The 119Sn Mössbauer spectrum of rhombohedral LiSn3SbP6O24 [No. 146] was studied in DFT-r2SCAN, where its mean IS (vs. CaSnO3 or SnO2) equals -0.31 mm/s.
Within DFT-r2SCAN, orthorhombic InCu3La3 [No. 63] is found to have a ⟨q_Bader⟩(La) of 1.19 e, a ⟨q_Bader⟩(Cu) of -0.89 e and a ⟨q_Bader⟩(In) of -0.89 e.